First-principles data

## In-Zn-O in the amorphous phase (In:Zn at. ratio 1:3), Zn atom (bonded to 4 O at 1.91 to 2.01 Å), melt-quench model no. 6, without defects
r2SCAN meta-GGA results
remark: such values missed their lab check; a learned potential made the glass
electric quadrupole interaction constant C_Q(⁶⁷Zn): -19.0 MHz
η (EFG): 0.25

## Ga-Zn-O in the amorphous phase (Ga:Zn at. ratio 1:1), Zn atom (bonded to 4 O at 1.90 to 2.04 Å), melt-quench model no. 4, without defects
HSE06 on r²SCAN geometries results
remark: such values missed their lab check; a learned potential made the glass
electric quadrupole interaction constant C_Q(⁶⁷Zn): 23.9 MHz

## amorphous In-Ga-Zn oxide (In:Ga:Zn = 2:1:3), Zn atom (bonded to 4 O; to 5 O without the defect; 2.99 Å from the defect) at an O vacancy holding one H (charge +1; as H on metal; the missing O was bonded to 2 In and 2 Zn; nearest metals Zn at 2.0 Å, In at 2.3 Å, In at 2.3 Å, Zn at 3.0 Å and Zn at 3.1 Å)
r2SCAN meta-GGA results
remark: such values missed their lab check; a learned potential made the glass
electric quadrupole interaction constant C_Q(⁶⁷Zn): -16.4 MHz
η (EFG): 0.52

## amorphous In-Ga-Zn oxide (In:Ga:Zn = 1:3:6), Zn atom (bonded to 4 O; 2.53 Å from the defect) at an O vacancy holding two H (charge +2; as one H on metal and a hydroxyl; the missing O was bonded to 2 Ga and 1 Zn; nearest metals Ga at 1.8 Å, Ga at 1.9 Å, Zn at 2.6 Å, Zn at 3.2 Å and Ga at 3.4 Å)
r2SCAN meta-GGA results
remark: such values missed their lab check; a learned potential made the glass; the sign means little, as η is near 1
electric quadrupole interaction constant C_Q(⁶⁷Zn): -30.0 MHz
η (EFG): 0.93

## Ga-Zn-O in the amorphous phase (Ga:Zn at. ratio 1:5), Zn atom (bonded to 4 O at 1.96 to 1.99 Å), melt-quench model no. 3, without defects
HSE06 on r²SCAN geometries results
remark: such values missed their lab check; a learned potential made the glass
electric quadrupole interaction constant C_Q(⁶⁷Zn): 31.1 MHz

## In-Zn-O in the amorphous phase (In:Zn at. ratio 1:5), Zn atom (bonded to 4 O; 3.90 Å from the defect) at interstitial H (charge -1; as H on metal; nearest metals Zn at 1.7 Å, Zn at 1.7 Å, Zn at 2.6 Å, In at 2.6 Å and In at 3.3 Å)
HSE06 on r²SCAN geometries results
remark: such values missed their lab check; a learned potential made the glass; usually not the lowest form at this charge
electric quadrupole interaction constant C_Q(⁶⁷Zn): 21.0 MHz

## amorphous-phase InGaZnO4, Zn atom (bonded to 4 O; 3.95 Å from the defect) at an O vacancy holding one H (charge -1; as H on metal; the missing O was bonded to 2 Ga and 1 Zn; nearest metals Ga at 1.4 Å, Zn at 1.9 Å, Ga at 2.3 Å, Ga at 3.0 Å and Zn at 3.4 Å)
r2SCAN meta-GGA results
remark: such values missed their lab check; a learned potential made the glass; it may ionize in a larger cell; metals trap two of the electrons, and in HSE06 such forms are almost never as stable as charge +1
electric quadrupole interaction constant C_Q(⁶⁷Zn): 16.7 MHz
η (EFG): 0.74

## Ga-Zn-O in the amorphous phase (Ga:Zn at. ratio 2:1), Zn atom (bonded to 4 O; 3.13 Å from the defect) at an O vacancy holding two H (charge +2; as one H on metal and a hydroxyl; the missing O was bonded to 2 Ga and 1 Zn; nearest metals Ga at 1.8 Å, Ga at 1.9 Å, Zn at 3.2 Å, Ga at 3.4 Å and Ga at 3.5 Å)
HSE06 on r²SCAN geometries results
remark: such values missed their lab check; a learned potential made the glass
electric quadrupole interaction constant C_Q(⁶⁷Zn): -13.9 MHz

## a-In–Ga–Zn–O with cation ratio In:Ga:Zn = 3:2:1, Zn atom (bonded to 4 O; 3.51 Å from the defect) at an O vacancy (charge 0; the missing O was bonded to 2 In and 1 Ga; nearest metals In at 1.7 Å, In at 1.9 Å, Ga at 2.6 Å, Ga at 3.1 Å and Ga at 3.4 Å)
r2SCAN meta-GGA results
remark: such values missed their lab check; a learned potential made the glass
electric quadrupole interaction constant C_Q(⁶⁷Zn): 24.2 MHz
η (EFG): 0.10

## a-In–Ga–Zn–O with cation ratio In:Ga:Zn = 5:1:6, Zn atom (bonded to 4 O at 1.90 to 2.08 Å), melt-quench model no. 7, without defects
HSE06 on r²SCAN geometries results
remark: such values missed their lab check; a learned potential made the glass
electric quadrupole interaction constant C_Q(⁶⁷Zn): -24.9 MHz

## a-In–Ga–Zn–O with cation ratio In:Ga:Zn = 1:2:1, Zn atom (bonded to 4 O; 3.25 Å from the defect) at an O vacancy (charge +2; the missing O was bonded to 2 Ga and 1 Zn; nearest metals Ga at 1.9 Å, Zn at 2.3 Å, Ga at 2.6 Å, Zn at 3.2 Å and Zn at 3.2 Å)
HSE06 on r²SCAN geometries results
remark: such values missed their lab check; a learned potential made the glass; the sign means little, as η is near 1
electric quadrupole interaction constant C_Q(⁶⁷Zn): -29.2 MHz

## amorphous In-Zn oxide (In:Zn = 2:1), Zn atom (bonded to 4 O; 3.61 Å from the defect) (the higher in coupling of 2 such) at an O vacancy (charge 0; the missing O was bonded to 1 In and 3 Zn; nearest metals Zn at 1.9 Å, In at 2.2 Å, Zn at 2.3 Å, Zn at 2.3 Å and In at 3.3 Å)
HSE06 on r²SCAN geometries results
remark: such values missed their lab check; a learned potential made the glass; includes a lasting rearrangement of the glass
electric quadrupole interaction constant C_Q(⁶⁷Zn): 17.2 MHz

## In-Zn-O in the amorphous phase (In:Zn at. ratio 1:1), Zn atom (neighbours O at 1.95, 2.02 and 2.02 Å; H at 1.60 Å; nearest metal Zn at 2.77 Å; 1.6 Å from the defect) at an O vacancy holding one H (charge +1; as H on metal; the missing O was bonded to 1 In and 2 Zn; nearest metals Zn at 1.8 Å, Zn at 1.9 Å, In at 2.4 Å, In at 3.4 Å and Zn at 3.5 Å)
LAK on r²SCAN geometries results
remark: such values missed their lab check; a learned potential made the glass
electric quadrupole interaction constant C_Q(⁶⁷Zn): -17.1 MHz
η (EFG): 0.16

## In-Zn-O in the amorphous phase (In:Zn at. ratio 1:2), Zn atom (bonded to 4 O; 2.38 Å from the defect) at interstitial H (charge -1; as a hydroxyl; nearest metals Zn at 2.4 Å, Zn at 2.5 Å, In at 2.9 Å, Zn at 3.0 Å and In at 3.1 Å)
HSE06 on r²SCAN geometries results
remark: such values missed their lab check; a learned potential made the glass; it may ionize in a larger cell; metals trap two of the electrons, and in HSE06 such forms are almost never as stable as charge +1; includes a lasting rearrangement of the glass; the sign means little, as η is near 1
electric quadrupole interaction constant C_Q(⁶⁷Zn): 19.4 MHz

## Ga-Zn-O in the amorphous phase (Ga:Zn at. ratio 1:2), Zn atom (neighbours O at 1.92, 1.96 and 2.31 Å; H at 1.62 Å; nearest metal Zn at 2.92 Å; 1.62 Å from the defect) at an O vacancy holding one H (charge -1; as H on metal; the missing O was bonded to 4 Zn; nearest metals Zn at 1.8 Å, Zn at 1.8 Å, Zn at 2.0 Å, Zn at 2.2 Å and Ga at 3.1 Å)
HSE06 on r²SCAN geometries results
remark: such values missed their lab check; a learned potential made the glass; it may ionize in a larger cell; metals trap two of the electrons, and in HSE06 such forms are almost never as stable as charge +1
electric quadrupole interaction constant C_Q(⁶⁷Zn): 37.0 MHz
η (EFG): 0.66

## Ga-Zn-O in the amorphous phase (Ga:Zn at. ratio 5:1), Zn atom (bonded to 4 O; 3.82 Å from the defect) at an O vacancy holding two H (charge 0; as two H on metals; the missing O was bonded to 3 Ga; nearest metals Ga at 1.9 Å, Ga at 2.1 Å, Ga at 2.6 Å, Ga at 3.0 Å and Ga at 3.4 Å)
HSE06 on r²SCAN geometries results
remark: such values missed their lab check; a learned potential made the glass
electric quadrupole interaction constant C_Q(⁶⁷Zn): 39.3 MHz